The reaction Si-C + H2S → Si-SH + H-C of one molecule with one Si-C bond in amorphous Si$_{40}$O$_{40}$N$_{18}$C$_{10}$H$_{14}$ cell representing SiOCN with 11 at.% H (at one 1.86 Å bond picked as typical, with the attacked Si bonded to 2 O, 1 N and 1 C, and the leaving C to 2 H and 2 Si at angles of 109°, 110° and 112° to the bond, at the transition state) was studied in r2SCAN+rVV10 (remark: the glass is a bond-switching model), where its wavenumber of the imaginary mode with the remaining glass immobilised equals 76 cm-1, its distance of the departing carbon atom from the attacked silicon atom equals 2.21 angstrom, its Si–S_mol distance at the attacked Si equals 2.64 angstrom, its separation of the migrating hydrogen from the molecule-derived sulfur equals 2.13 angstrom and its separation between the departing carbon and the hydrogen being transferred equals 1.18 angstrom.
Within r2SCAN+rVV10, the reaction Al-O + CH3OH → Al-OCH3 + H-O of one molecule with one Al-O bond in LaAlO$_3$ glass (at one 1.78 Å bond picked for a low transition state and for a low product, with the attacked Al bonded to 4 O, and the leaving O to 3 Al and 1 La at angles of 91°, 92° and 175° to the bond, at the transition state) (remark: a learned potential made the glass; other bonds change too; the attacked bond doesn't fully break) is found to have a wavenumber of the imaginary mode with the remaining glass immobilised of 91 cm-1, a distance of the departing oxygen atom from the attacked aluminum atom of 1.94 angstrom, an Al–O_mol distance at the attacked Al of 2.08 angstrom, a separation of the migrating hydrogen from the molecule-derived oxygen of 1.07 angstrom and a separation between the departing oxygen and the hydrogen being transferred of 1.41 angstrom.
Within r2SCAN+rVV10, the reaction P-O + HCl → P-Cl + H-O of one molecule with one P-O bond in amorphous Si$_{28}$B$_6$P$_4$O$_{75}$ (BPSG, 3 B : 2 P : 14 Si) (at one 1.56 Å bond picked for a low transition state, with the attacked P bonded to 4 O, and the leaving O to 1 P and 1 Si at an angle of 134° to the bond, at the transition state) (remark: the glass is a bond-switching model; other bonds change too; the highest of 2 saddles) is found to have a wavenumber of the imaginary mode with the remaining glass immobilised of 410 cm-1, a distance of the departing oxygen atom from the attacked phosphorus atom of 2.28 angstrom, a P–Cl_mol distance at the attacked P of 1.98 angstrom, a separation of the migrating hydrogen from the molecule-derived chlorine of 3.03 angstrom and a separation between the departing oxygen and the hydrogen being transferred of 1.36 angstrom.
Within r2SCAN+rVV10, the reaction Si-O + H2S → Si-SH + H-O of one molecule with one Si-O bond in organosilicate glass (SiCOH) with one methyl group to three Si (modelled as Si30C10O55H30) (at one 1.6 Å bond picked as typical, with the attacked Si bonded to 4 O, and the leaving O to 2 Si at an angle of 145° to the bond, at the transition state) (remark: the glass is a bond-switching model) is found to have a wavenumber of the imaginary mode with the remaining glass immobilised of 169 cm-1, a distance of the departing oxygen atom from the attacked silicon atom of 1.89 angstrom, a Si–S_mol distance at the attacked Si of 2.35 angstrom, a separation of the migrating hydrogen from the molecule-derived sulfur of 1.74 angstrom and a separation between the departing oxygen and the hydrogen being transferred of 1.10 angstrom.
The reaction Si-Si + NH3 → Si-NH2 + H-Si of one molecule with one Si-Si bond in amorphous SiOₓ with x = 1.75 (modelled as Si40O70) (at one 2.31 Å bond picked as typical, with the attacked Si bonded to 3 O and 1 Si, and the leaving Si to 3 O and 1 Si at angles of 104°, 112° and 113° to the bond, at the transition state) was studied in r2SCAN+rVV10 (remark: the glass is a bond-switching model; other bonds change too), where its wavenumber of the imaginary mode with the remaining glass immobilised equals 1374 cm-1, its Si(attacked)–Si(leaving) distance equals 2.51 angstrom, its Si–N_mol distance at the attacked Si equals 1.76 angstrom, its separation of the migrating hydrogen from the molecule-derived nitrogen equals 1.51 angstrom and its separation between the departing silicon and the hydrogen being transferred equals 2.07 angstrom.
Within r2SCAN+rVV10, the reaction La-O + NH3 → La-NH2 + H-O of one molecule with one La-O bond in La$_2$Hf$_2$O$_7$ glass (at one 2.43 Å bond picked for a low transition state, with the attacked La bonded to 5 O, and the leaving O to 1 Hf and 2 La at angles of 118° and 129° to the bond, at the transition state) (remark: a learned potential made the glass; other bonds change too; the attacked bond doesn't fully break) is found to have a wavenumber of the imaginary mode with the remaining glass immobilised of 609 cm-1, a distance of the departing oxygen atom from the attacked lanthanum atom of 2.65 angstrom, a La–N_mol distance at the attacked La of 2.78 angstrom, a separation of the migrating hydrogen from the molecule-derived nitrogen of 1.32 angstrom and a separation between the departing oxygen and the hydrogen being transferred of 1.17 angstrom.
The reaction Se-Se + H2O → Se-OH + H-Se of one molecule with one Se-Se bond in amorphous As2Se3 (at one 2.36 Å bond picked for a low transition state, with the attacked Se bonded to 1 Se and 1 As, and the leaving Se to 1 Se and 1 As at an angle of 99° to the bond, at the transition state) was studied in r2SCAN+rVV10 (remark: a learned potential made the glass; a higher saddle may lie on the way), where its wavenumber of the imaginary mode with the remaining glass immobilised equals 297 cm-1, its Se(attacked)–Se(leaving) distance equals 3.86 angstrom, its Se–O_mol distance at the attacked Se equals 1.92 angstrom, its separation of the migrating hydrogen from the molecule-derived oxygen equals 1.38 angstrom and its separation between the departing selenium and the hydrogen being transferred equals 1.62 angstrom.
Within r2SCAN+rVV10, the reaction Al-N + NH3 → Al-NH2 + H-N of one molecule with one Al-N bond in Al$_3$O$_3$N glass (at one 2.04 Å bond picked for a low transition state, with the attacked Al bonded to 1 O and 3 N, and the leaving N to 4 Al at angles of 107°, 110° and 112° to the bond, at the transition state) (remark: a learned potential made the glass; other bonds change too) is found to have a wavenumber of the imaginary mode with the remaining glass immobilised of 490 cm-1, a distance of the departing nitrogen atom from the attacked aluminum atom of 3.49 angstrom, an Al–N_mol distance at the attacked Al of 1.84 angstrom, a separation of the migrating hydrogen from the molecule-derived nitrogen of 1.24 angstrom and a separation between the departing nitrogen and the hydrogen being transferred of 1.30 angstrom.
Within r2SCAN+rVV10, the reaction Si-CH3 + HBr → Si-Br + CH4 of one molecule with one Si-CH3 bond in hydrogenated amorphous silicon carbide (SiC:H) with 42% H (modelled as Si40C44H60) (at one 1.87 Å bond picked for a low transition state, with the attacked Si bonded to 1 H and 3 C, and the leaving C to 3 H and 1 Si at angles of 107°, 112° and 114° to the bond, at the transition state) (remark: the glass is a bond-switching model; a higher saddle may lie on the way) is found to have a wavenumber of the imaginary mode with the remaining glass immobilised of 121 cm-1, a distance of the departing carbon atom from the attacked silicon atom of 2.16 angstrom, a Si–Br_mol distance at the attacked Si of 3.27 angstrom, a separation of the migrating hydrogen from the molecule-derived bromine of 1.96 angstrom and a separation between the departing carbon and the hydrogen being transferred of 1.21 angstrom.
The reaction Si-O + HCl → Si-Cl + H-O of one molecule with one Si-O bond in Si$_4$O$_5$N$_2$ glass (at one 1.61 Å bond picked as typical, with the attacked Si bonded to 2 O and 2 N, and the leaving O to 2 Si at an angle of 167° to the bond, at the transition state) was studied in r2SCAN+rVV10 (remark: a learned potential made the glass; the highest of 2 saddles; a higher saddle may lie on the way), where its wavenumber of the imaginary mode with the remaining glass immobilised equals 360 cm-1, its distance of the departing oxygen atom from the attacked silicon atom equals 1.85 angstrom, its Si–Cl_mol distance at the attacked Si equals 2.10 angstrom, its separation of the migrating hydrogen from the molecule-derived chlorine equals 3.46 angstrom and its separation between the departing oxygen and the hydrogen being transferred equals 1.22 angstrom.
The reaction Zn-O + H2 → Zn-H + H-O of one molecule with one Zn-O bond in amorphous InGaZnO4 (at one 1.99 Å bond picked for a low product, with the attacked Zn bonded to 4 O, and the leaving O to 1 Ga, 1 Zn and 1 In at angles of 100° and 116° to the bond, at the transition state) was studied in r2SCAN+rVV10 (remark: a learned potential made the glass; other bonds change too; reducing the cations instead may be far more favourable), where its wavenumber of the imaginary mode with the remaining glass immobilised equals 203 cm-1, its distance of the departing oxygen atom from the attacked zinc atom equals 2.49 angstrom, its internuclear distance r between the target zinc and the molecule's hydrogen atom that attacks it equals 1.99 angstrom, its H(attacking)–H(transferred) distance equals 0.76 angstrom and its separation between the departing oxygen and the hydrogen being transferred equals 1.99 angstrom.
The reaction Si-N + CH3OH → Si-OCH3 + H-N of one molecule with one Si-N bond in amorphous Si$_{28}$B$_{24}$N$_{54}$C$_8$H$_{10}$ cell representing SiBCN with 8 at.% H (at one 1.84 Å bond picked for a low transition state and for a low product, with the attacked Si bonded to 4 N, and the leaving N to 3 Si at angles of 108° and 129° to the bond, at the transition state) was studied in r2SCAN+rVV10 (remark: the glass is a bond-switching model), where its wavenumber of the imaginary mode with the remaining glass immobilised equals 118 cm-1, its distance of the departing nitrogen atom from the attacked silicon atom equals 2.47 angstrom, its Si–O_mol distance at the attacked Si equals 1.83 angstrom, its separation of the migrating hydrogen from the molecule-derived oxygen equals 1.00 angstrom and its separation between the departing nitrogen and the hydrogen being transferred equals 1.71 angstrom.